DFT results

dissociation step C2(a) → 2 C(a) on Al<sub>3</sub>Ti(110) with an outermost Al layer / rev-vdW-DF2 (remark: the saddle has no imaginary mode on a rigid slab) / C-C distance in the transition state (breaking bond) 2.23 Å / net Bader charge on the adsorbate in the transition state -3.77 e / zero-point correction to the forward barrier -0.02 eV
cyclo[C(CHC)CHCHCHCH]_ad → CHCHCHCHCCHC_ad on the (111) surface of Rh / rev-vdW-DF2 / C-C distance in the transition state (breaking bond) 1.96 Å / magnitude of the transition state's imaginary frequency (rigid slab) 562 cm-1 / net Bader charge on the adsorbate in the transition state -0.59 e / zero-point correction to the forward barrier -0.08 eV
*CH<sub>2</sub>CH → *CH<sub>2</sub> + *CH on the Si-terminated (110) facet of Mo<sub>3</sub>Si / rev-vdW-DF2 / C-C distance in the transition state (breaking bond) 2.06 Å / magnitude of the transition state's imaginary frequency (rigid slab) 461 cm-1 / net Bader charge on the adsorbate in the transition state -1.75 e / zero-point correction to the forward barrier -0.11 eV
splitting of CCHC(CC)CHCHCC* into co-products CCHCCHCHCC* and C2* on the (0001) face of ruthenium / rev-vdW-DF2 / C-C distance in the transition state (breaking bond) 2.10 Å / magnitude of the transition state's imaginary frequency (rigid slab) 279 cm-1 / net Bader charge on the adsorbate in the transition state -2.13 e / zero-point correction to the forward barrier -0.07 eV
the reaction cyclo[C(CCH)CCHCHCHCH]* → cyclo[C(C)CCHCHCHCH]* + CH* on Mo(110) precovered with 10.7 O per nm², 1.12 nm² cell / rev-vdW-DF2 (remark: the layer has a lower arrangement that the search missed; the barrier may be too high, as the path starts above the reactants' lowest state; the layer rearranges into a higher form than its reference, and a lower one may exist) / C-C distance in the transition state (breaking bond) 2.02 Å / magnitude of the transition state's imaginary frequency (rigid slab) 244 cm-1 / net Bader charge on the adsorbate in the transition state -1.63 e / zero-point correction to the forward barrier -0.06 eV
reaction C2H2* → 2 CH* on Ir(111) precovered with 7.8 CH per nm², supercell area of 1.03 nm² / rev-vdW-DF2 (remark: the barrier may be too high, as the path starts above the reactants' lowest state) / C-C distance in the transition state (breaking bond) 2.23 Å / magnitude of the transition state's imaginary frequency (rigid slab) 268 cm-1 / net Bader charge on the adsorbate in the transition state -0.51 e / zero-point correction to the forward barrier -0.07 eV